Simulation summary

We ran r2SCAN on Ba₄Ir₂Ga₃ (C2/m) and found that its nearest neighbours (Ir–Ga) is 2.55 Å, its nearest neighbours (Ba–Ir) is 3.08 Å and its nearest neighbours (Ba–Ga) is 3.26 Å.
We ran r2SCAN+rVV10 on Ba₂Ca₂BiSbS (I4mm) and found that its nearest neighbours (Ca–S) is 2.62 Å, its nearest neighbours (Ba–S) is 3.13 Å, its nearest neighbours (Ca–Sb) is 3.45 Å and its nearest neighbours (Ca–Bi) is 3.51 Å.
When Sc3HfGeSi7 (Pmm2) is calculated with r2SCAN, the nearest neighbours (Si–Si) is 2.39 Å, the nearest neighbours (Ge–Si) is 2.42 Å, the nearest neighbours (Sc–Si) is 2.71 Å, the nearest neighbours (Hf–Si) is 2.72 Å and the nearest neighbours (Sc–Ge) is 2.75 Å.
We ran r2SCAN on Cs2TlCuF6 (Fm-3m) and found that its nearest neighbours (Cu–F) is 1.92 Å, its nearest neighbours (Tl–F) is 2.59 Å and its nearest neighbours (Cs–F) is 3.21 Å.
When HfPd (Cmcm) is calculated with r2SCAN, the nearest neighbours (Hf–Pd) is 2.77 Å.
We ran r2SCAN on RbBeVSe₃ (Cmcm) and found that its nearest neighbours (Be–Se) is 2.23 Å, its nearest neighbours (V–Se) is 2.58 Å and its nearest neighbours (Rb–Se) is 3.43 Å.
When PtAu₂Sn₂Sb₂ (C2/m) is calculated with r2SCAN, the nearest neighbours (Pt–Sb) is 2.71 Å, the nearest neighbours (Au–Sb) is 2.73 Å and the nearest neighbours (Pt–Sn) is 2.76 Å.
When BaHfF6 (R-3m) is calculated with r2SCAN, the nearest neighbours (Hf–F) is 2.00 Å and the nearest neighbours (Ba–F) is 2.78 Å.
When Cs₂PtBr₄Cl₂ (I4/mmm) is calculated with r2SCAN+rVV10, the nearest neighbours (Pt–Cl) is 2.34 Å, the nearest neighbours (Pt–Br) is 2.49 Å and the nearest neighbours (Cs–Cl) is 3.68 Å.
We ran r2SCAN on Ca₂CoPt₃Si₄ (P-4m2) and found that its nearest neighbours (Co–Si) is 2.40 Å, its nearest neighbours (Pt–Si) is 2.40 Å and its nearest neighbours (Ca–Pt) is 3.16 Å.
We ran r2SCAN on Y₄CuAg₂Zn (R-3m) and found that its nearest neighbours (Y–Cu) is 3.04 Å, its nearest neighbours (Y–Ag) is 3.06 Å and its nearest neighbours (Y–Zn) is 3.11 Å.
When C₂₄H₁₈CuN₈O₂ (P-1) is calculated with r2SCAN+rVV10, the nearest neighbours (C–H) is 1.08 Å, the nearest neighbours (N–N) is 1.16 Å, the nearest neighbours (C–O) is 1.23 Å, the nearest neighbours (C–N) is 1.34 Å, the nearest neighbours (C–C) is 1.38 Å and the nearest neighbours (Cu–N) is 1.99 Å.